clean (100)-oriented TiN surface, trihydrido(trimethylamine)aluminium adsorbed on a full inhibitor layer of aniline (bound by aniline → C6H6N* + ½ H2; 4.5 per nm²), 1.78 nm² cell, gas at 10 Pa; transition-state theory on rev-vdW-DF2//r2SCAN+rVV10 (remark: not checked against measurements; its electronic state is in doubt; with estimated vibrations); log10 of the equilibrium fractional coverage by the intact molecule, ignoring reactions (250 °C): -10.2
amorphous HfO2 with 6.7 OH/nm², (cyclopentadienyl)indium adsorbed on a full inhibitor layer of (dimethylamino)trimethylsilane (bound by SiMe3(NMe2) + H* → SiC3H9* + C2H7N; 2.5 per nm²), 1.19 nm² cell, gas at 10 Pa; transition-state theory on ωB97M-V//r2SCAN+rVV10 (remark: not checked against measurements; one patch of a glass that a learned potential made; with estimated vibrations); log10 of the equilibrium fractional coverage by the intact molecule, ignoring reactions (250 °C): -5.5
amorphous SiO2 with a methylated surface, used as a model of SiOCH, having 2.8 Si-CH3 and 1.4 OH per square nanometer, hydridodimethylaluminium adsorbed on a full inhibitor layer of (dimethylamino)trimethylsilane (bound by SiMe3(NMe2) + H* → SiC3H9* + C2H7N; 0.7 per nm²), 1.45 nm² cell, gas at 10 Pa; transition-state theory on HSE06-D3(BJ)//r2SCAN+rVV10 (remark: not checked against measurements; one patch of a glass that a learned potential made; the slab may have a lower form; with estimated vibrations); log10 of the equilibrium fractional coverage by the intact molecule, ignoring reactions (250 °C): -6.4
(2×1) oxygen-covered W(110) surface (½ ML in threefold sites), MoCl5 adsorbed on a full inhibitor layer of butanethiol (bound by BuSH → C4H9S* + ½ H2; 5.3 per nm²), less one molecule per cell,, 1.70 nm² cell, gas at 10 Pa; transition-state theory on r2SCAN+rVV10 (remark: not checked against measurements; each molecule is taken to wait as the bound ion; the adsorbed precursor is ionized, so this holds only at about one per cell; the reference layer relaxed to a lower form; with estimated vibrations); log10 of the equilibrium fractional coverage by the intact molecule, ignoring reactions (400 °C): -0.2
amorphous WO3, OH coverage 4.1 nm⁻² (native WOx model), MoO2Cl2 adsorbed on a full inhibitor layer of 3-hexyne (bound by hexyne + H* → C6H11*; 2.7 per nm²), 1.46 nm² cell, gas at 10 Pa; transition-state theory on optB88-vdW//r2SCAN+rVV10 (remark: not checked against measurements; one patch of a glass that a learned potential made; with estimated vibrations); log10 of the equilibrium fractional coverage by the intact molecule, ignoring reactions (400 °C): -8.4
pristine Ru(0001), methoxo(methyl)bis(methylcyclopentadienyl)hafnium adsorbed, 1.01 nm² cell, gas at 10 Pa; transition-state theory on rev-vdW-DF2//r2SCAN+rVV10 (remark: this method missed its lab check on desorption; crowded by its periodic images; the adsorbed molecule has a nearly broken bond); log10 of the equilibrium fractional coverage by the intact molecule, ignoring reactions (250 °C): 0.0
pristine Cu(111), (benzene)(1,3-cyclohexadiene)ruthenium adsorbed on a full inhibitor layer of butanethiol (bound by BuSH → C4H9S* + ½ H2; 6.1 per nm²), 1.48 nm² cell, gas at 10 Pa; transition-state theory on rev-vdW-DF2//r2SCAN+rVV10 (remark: not checked against measurements; with estimated vibrations); log10 of the equilibrium fractional coverage by the intact molecule, ignoring reactions (250 °C): -11.5
a-Si3N4 with 4.3 NH2/nm² and 4.3 NH/nm², H2O adsorbed on a full inhibitor layer of octylphosphonic acid (bound by OctPO3H2 + NH2* → PC8H18O3* + NH3; 4.3 per nm²), 1.16 nm² cell, gas at 10 Pa; transition-state theory on rev-vdW-DF2//r2SCAN+rVV10 (remark: r2SCAN+rVV10 missed its lab check on layers' densities and losses; one patch of a glass that a learned potential made; the slab has a lower form); log10 of the equilibrium fractional coverage by the intact molecule, ignoring reactions (250 °C): -12.2
amorphous Al2O3 with 7.2 OH/nm², MoCl5 adsorbed on a full inhibitor layer of trimethoxy(phenyl)silane (bound by SiPh(OMe)3 + H* → SiC8H11O2* + CH4O; 1.8 per nm²), less one molecule per cell,, 1.11 nm² cell, gas at 10 Pa; transition-state theory on optB88-vdW//r2SCAN+rVV10 (remark: not checked against measurements; one patch of a glass that a learned potential made; the slab has a lower form; with estimated vibrations); log10 of the equilibrium fractional coverage by the intact molecule, ignoring reactions (400 °C): -1.3
pristine Mo(110), MoCl5 adsorbed on a full inhibitor layer of iodoethane (bound by EtI → C2H5* + I*; 2.6 per nm²), 1.54 nm² cell, gas at 10 Pa; transition-state theory on rev-vdW-DF2//r2SCAN+rVV10 (remark: not checked against measurements; the inhibitors move aside, over an unknown barrier; with estimated vibrations); log10 of the equilibrium fractional coverage by the intact molecule, ignoring reactions (400 °C): 0.0